compound	symmetry	case	method	remark	ω_max(Γ) [cm^-1]
Hf₂N	P4₂/mnm	ε_biax = +3.6% in the (001) plane, all other strains zero	SevenNet-l3i5 (machine-learned potential)	without LO-TO splitting	399
ordered Cd₀.₅Zn₀.₅Sc₂O₄	F4̄3m	-	PBEsol	without LO-TO splitting	648
Ag₂Mo₅	Fmmm	-	EAM (force field)	without LO-TO splitting	276
Hg₂NBr	R3m	under 4 GPa	PET-OMat-S+D3(BJ) (machine-learned potential)	without LO-TO splitting	457
Zn₄Ca₃As₄	Immm	-	MACE-MPA-0 (machine-learned potential)	without LO-TO splitting	239
ordered RuGe₀.₂₅Si₀.₇₅	R3	+1% biaxial strain parallel to (0001)	PET-OMAD-S (machine-learned potential)	without LO-TO splitting	415
ordered Sn₀.₅Si₀.₅O₂	Cmmm	-1.2% biaxial strain parallel to (010)	PBEsol	without LO-TO splitting	857
HfSi	Cmmm	in the unit cell of TiSi	PET-MAD-S 1.6 (machine-learned potential)	without LO-TO splitting	409
Ni2GeSi2	I4/mmm	-	MACE-MPA-0 (machine-learned potential)	doubtful: it relaxed to a cell whose proportions differ from the given one's by over 8%; without LO-TO splitting	413
Al2S3	R-3	-	PBE	without LO-TO splitting	443
ordered Si₀.₅Ge₀.₂₅Sn₀.₂₅	P4̄m2	-3% strain along the [001] axis, no transverse cell relaxation	PBEsol	without LO-TO splitting	385
GaCaLi	P6̄m2	-	PBEsol	without LO-TO splitting	343